## GaSiAsS (P3m1)
r2SCAN+rVV10 and r2SCAN results
wavenumber ν̃ of the most intense IR line: 285 cm^-1
integrated IR intensity (strongest peak): 507 km/mol
IR intensity summed over all modes: 741 km/mol
highest LO frequency of the IR-active modes: 459 cm^-1

## NaCl-type YSe
r²SCAN results
dimensionless electron–phonon coupling (EPC) strength λ: 0.96
relative contribution of the three lowest phonon branches to λ: 89 %
Tc: 6.2 K
Tc (anisotropic): 6.8 K
McMillan superconducting critical temperature: 6.4 K
superconducting transition temperature from the Allen–Dynes formula: 6.7 K
lab value: superconducting temperature 2.5 K (NaCl type)

## MnTiV2O6 (P1)
r2SCAN+U and HSE06 results
remark: signs depend on the cell's orientation
piezoelectric charge constant (d21): -1.4 pC/N
piezoelectric charge constant (d22): -0.7 pC/N
piezoelectric charge constant (d23): 0.2 pC/N
piezoelectric charge constant (d24): -21.2 pC/N
piezoelectric charge constant (d25): -12.5 pC/N
piezoelectric charge constant (d26): -6.3 pC/N

## GdWO4Cl (C2/m)
r²SCAN results
theoretical direct band gap: 3.93 eV
theoretical fundamental gap including spin–orbit effects: 3.66 eV